We ran PBE0-D3(BJ)/SMD//B3LYP-D4 on the aqueous cleavage of the Si-N bond of SiF3-N(SiH3)2 (a cluster model of silicon nitride) by HF (2 further explicit waters, etchant at 1 mol/L, associative path) (remark: this method missed its lab check) and found that its Gibbs energy of the third intermediate relative to the separated reactants (adduct, 25 °C) is -14.1 kJ/mol and its Gibbs energy of the product complex relative to the separated reactants (25 °C) is -24.1 kJ/mol.

When a surface Hf atom (bonded to 6 O, and to Cl of the adsorbate; 1.1 Å below the adsorbate-free surface's top heavy atom) beside intact adsorbed AlCl3 on hydroxylated m-HfO₂(001) at a bridging OH coverage of 7.6 nm⁻² (surface coverage 0.95 nm⁻²) is calculated with r²SCAN on r²SCAN+rVV10 geometries (remark: at best metastable, as a reacted form is lower), the Bader charge of Hf (ground state) is 2.64 e and the Bader charge of Hf (with the core hole, counting its charge) is 2.78 e.